Calculated properties

rVV10 predicts that trigonal ReSSe (P3m1, No. 156) (remark: doubtful: it includes the strain energy of another functional's geometry) has a formation energy per atom of -0.17 eV/atom.

PBEsol gives tetragonal GeSb$_{2}$Te$_{4}$ (I$\bar{4}$m2, No. 119) a formation energy per atom of 0.00 eV/atom. In the lab, GeSb2Te4 (layered tetradymite-like, R-3m) shows a formation enthalpy of -79.14 kJ/mol (298 K, silver-saturated, extrapolated from 455-505 K, EMF of galvanic cells).